Within GGA-PBEsol, a 2D sheet of germanium(IV) sulfide is found to have an ionization energy of 5.6 eV.